When a Pt₄Pd₃Sb(100) slab in I4/mmm, No. 139 (4.0 Å film) is calculated with PBEsol, the work function is 5.31 eV.